DFT results

Q: What does r²SCAN give for a neutral Cu-on-Mg antisite defect (Cu(Mg)) (next to 1 Cu, 12 Mg and 1 Y) in Mg11YCu (C2/m, monoclinic) (calculated in a cell of 52 atoms)?
A: The average nearest-neighbor outward relaxation at the defect site is -0.087 angstrom.

Q: What does r²SCAN give for a neutral Nb-on-As antisite defect (Nb(As)) (next to 6 Nb) in TaNb7As3P5 (C2, monoclinic) (calculated in a cell of 32 atoms)?
A: The average nearest-neighbor outward relaxation at the defect site is 0.079 angstrom and the maximum atomic displacement in the host lattice is 0.248 angstrom.

Q: What does r²SCAN give for a neutral Pb vacancy (V(Pb)) (site 1 of 2) in NaAlPb2O6 (R3, rhombohedral) (calculated in a cell of 40 atoms)?
A: The average nearest-neighbor outward relaxation at the defect site is 0.197 angstrom and the maximum atomic displacement in the host lattice is 0.321 angstrom.

Q: What does r²SCAN give for a neutral Sb vacancy (next to 4 Al) in InAlSb2 (P-4m2) (32-atom cell)?
A: The average nearest-neighbor outward relaxation at the defect site is -0.281 angstrom and the maximum atomic displacement in the host lattice is 0.396 angstrom.

Q: What does GGA-PBEsol give for a neutral As-on-In antisite defect (As(In)) (site 2 of 5) in In5GaAs3Sb3 (Cm, monoclinic) (calculated in a cell of 36 atoms)?
A: The average nearest-neighbor outward relaxation at the defect site is -0.032 angstrom and the maximum atomic displacement in the host lattice is 0.075 angstrom.

Q: What does r²SCAN give for a neutral Mg vacancy (V(Mg)) in MgLaNi2Ga2 (P-3m1, trigonal) (calculated in a cell of 24 atoms)?
A: The average nearest-neighbor outward relaxation at the defect site is -0.040 angstrom and the maximum atomic displacement in the host lattice is 0.058 angstrom.

Task: estimate the r²SCAN result for a neutral Ru vacancy (V(Ru)) (next to 4 Nb and 8 Ru) in TaNbRu5Co (P4/mmm, tetragonal) (calculated in a cell of 32 atoms).
Answer: average nearest-neighbor outward relaxation at the defect site -0.021 angstrom and maximum atomic displacement in the host lattice 0.042 angstrom

Q: What does GGA-PBEsol give for a neutral Fe-on-Pt antisite defect (Fe(Pt)) (next to 11 Fe and 1 Mn) in MnFe8Pt2Pd (Pm, monoclinic) (calculated in a cell of 24 atoms) (remark: not the ground state)?
A: The average nearest-neighbor outward relaxation at the defect site is -0.042 angstrom and the maximum atomic displacement in the host lattice is 0.241 angstrom.

Q: What does r²SCAN give for a neutral vanadium vacancy (Vac(V)) in TiV2 (Fd-3m, cubic) (calculated in a cell of 24 atoms)?
A: The average nearest-neighbor outward relaxation at the defect site is -0.467 angstrom and the maximum atomic displacement in the host lattice is 0.554 angstrom.

Q: What does r²SCAN give for a neutral As vacancy (V(As)) in Pt5GaAs (P4/mmm, tetragonal) (calculated in a cell of 28 atoms)?
A: The average nearest-neighbor outward relaxation at the defect site is -0.090 angstrom and the maximum atomic displacement in the host lattice is 0.100 angstrom.

Task: estimate the r²SCAN result for a neutral Cl vacancy in Fr2MoCl6 (Fm-3m) (36-atom cell).
Answer: average nearest-neighbor outward relaxation at the defect site 0.239 angstrom and maximum atomic displacement in the host lattice 0.239 angstrom

Q: What does r²SCAN give for a neutral In vacancy (V(In)) (9-fold site) in Au5In3 (Cmcm, orthorhombic) (calculated in a cell of 32 atoms)?
A: The average nearest-neighbor outward relaxation at the defect site is -0.042 angstrom and the maximum atomic displacement in the host lattice is 0.162 angstrom.

Q: What does r²SCAN give for a neutral W vacancy (V(W)) (next to 1 Mo and 7 W) in W4Mo3 (R3m, rhombohedral) (calculated in a cell of 28 atoms)?
A: The average nearest-neighbor outward relaxation at the defect site is -0.018 angstrom and the maximum atomic displacement in the host lattice is 0.032 angstrom.

Task: estimate the GGA-PBEsol result for a neutral Mn vacancy (V(Mn)) (next to 7 Co, 6 Mn and 1 Pt) in Mn6Co5Pt (Immm, orthorhombic) (calculated in a cell of 24 atoms).
Answer: average nearest-neighbor outward relaxation at the defect site -0.010 angstrom and maximum atomic displacement in the host lattice 0.054 angstrom

Q: What does GGA-PBEsol give for a neutral Mg vacancy (V(Mg)) in Mg6Y2Zr (P6/mmm, hexagonal) (calculated in a cell of 27 atoms)?
A: The average nearest-neighbor outward relaxation at the defect site is -0.067 angstrom and the maximum atomic displacement in the host lattice is 0.481 angstrom.

Q: What does r²SCAN give for a neutral P-on-As antisite defect (P(As)) in InAl3P3As (C2, monoclinic) (calculated in a cell of 48 atoms)?
A: The average nearest-neighbor outward relaxation at the defect site is -0.059 angstrom and the maximum atomic displacement in the host lattice is 0.062 angstrom.

Task: estimate the r²SCAN result for a neutral Al vacancy (V(Al)) (site 2 of 5) in In2Al5As6Sb (Cm, monoclinic) (calculated in a cell of 42 atoms).
Answer: average nearest-neighbor outward relaxation at the defect site -0.107 angstrom and maximum atomic displacement in the host lattice 0.308 angstrom

Q: What does r²SCAN give for a neutral Ge vacancy (V(Ge)) in La2GeS5 (Pbam, orthorhombic) (calculated in a cell of 32 atoms)?
A: The average nearest-neighbor outward relaxation at the defect site is -0.188 angstrom and the maximum atomic displacement in the host lattice is 0.535 angstrom.

Q: What does r²SCAN give for a neutral W-on-Be antisite defect (W(Be)) (site 2 of 2) in C14 Be2W (calculated in a cell of 36 atoms)?
A: The average nearest-neighbor outward relaxation at the defect site is 0.124 angstrom and the maximum atomic displacement in the host lattice is 0.140 angstrom.

Task: estimate the r²SCAN result for a neutral O vacancy (V(O)) (site 3 of 4) in ScCu4Ga3O8 (P2/m, monoclinic) (calculated in a cell of 32 atoms).
Answer: average nearest-neighbor outward relaxation at the defect site -0.130 angstrom and maximum atomic displacement in the host lattice 0.589 angstrom

Task: estimate the r²SCAN result for a neutral As-on-Co antisite defect (As(Co)) in Sc5Co2As (Fmmm, orthorhombic) (calculated in a cell of 32 atoms).
Answer: average nearest-neighbor outward relaxation at the defect site 0.090 angstrom and maximum atomic displacement in the host lattice 0.321 angstrom

Q: What does GGA-PBEsol give for a neutral Cu-on-Cr antisite defect (Cu(Cr)) in CuZnCr4S8 (I-4m2, tetragonal) (calculated in a cell of 28 atoms)?
A: The average nearest-neighbor outward relaxation at the defect site is 0.039 angstrom and the maximum atomic displacement in the host lattice is 0.078 angstrom.

Task: estimate the r²SCAN result for a neutral Rh vacancy in Mg2ZrRh (C2/m) (32-atom cell).
Answer: average nearest-neighbor outward relaxation at the defect site -0.027 angstrom and maximum atomic displacement in the host lattice 0.221 angstrom

Task: estimate the r²SCAN result for a neutral W vacancy (V(W)) in YWN3 (Cmcm, orthorhombic) (calculated in a cell of 30 atoms).
Answer: average nearest-neighbor outward relaxation at the defect site 0.196 angstrom and maximum atomic displacement in the host lattice 0.274 angstrom

Task: estimate the r²SCAN result for a neutral Hg vacancy (V(Hg)) (site 2 of 3) in HgZnTe2 (P1, triclinic) (calculated in a cell of 24 atoms).
Answer: average nearest-neighbor outward relaxation at the defect site -0.267 angstrom and maximum atomic displacement in the host lattice 0.286 angstrom

Task: estimate the r²SCAN result for a neutral Ta-on-Nb antisite defect (Ta(Nb)) in TiTaNb (P3m1, trigonal) (calculated in a cell of 27 atoms).
Answer: average nearest-neighbor outward relaxation at the defect site 0.010 angstrom and maximum atomic displacement in the host lattice 0.020 angstrom

Task: estimate the r²SCAN result for a neutral Na vacancy (site 3 of 3) in Na2SO3 (P-3) (36-atom cell).
Answer: average nearest-neighbor outward relaxation at the defect site 0.084 angstrom and maximum atomic displacement in the host lattice 0.257 angstrom

Task: estimate the r²SCAN result for a neutral Pt vacancy (V(Pt)) in Ba2Pt6BSb (R-3m, rhombohedral) (calculated in a cell of 30 atoms).
Answer: average nearest-neighbor outward relaxation at the defect site 0.003 angstrom and maximum atomic displacement in the host lattice 0.359 angstrom

Task: estimate the r²SCAN result for a neutral Ga vacancy (V(Ga)) (site 4 of 7) in Ga7P6Sb (R3m, rhombohedral) (calculated in a cell of 42 atoms).
Answer: average nearest-neighbor outward relaxation at the defect site -0.094 angstrom and maximum atomic displacement in the host lattice 0.115 angstrom

Q: What does r²SCAN give for a neutral Si-on-Ge antisite defect (Si(Ge)) (site 3 of 7) in Ge7SiC4 (P3m1, trigonal) (calculated in a cell of 36 atoms)?
A: The average nearest-neighbor outward relaxation at the defect site is -0.098 angstrom and the maximum atomic displacement in the host lattice is 0.099 angstrom.

Task: estimate the r²SCAN result for a neutral Ga vacancy (site 5 of 5) in InGa5PSb5 (P3m1) (36-atom cell).
Answer: average nearest-neighbor outward relaxation at the defect site -0.306 angstrom and maximum atomic displacement in the host lattice 0.329 angstrom

Task: estimate the r²SCAN result for a neutral N vacancy (V(N)) (next to 4 Ge) in HfGe5N8 (R-3m, rhombohedral) (calculated in a cell of 28 atoms).
Answer: average nearest-neighbor outward relaxation at the defect site 0.031 angstrom and maximum atomic displacement in the host lattice 0.071 angstrom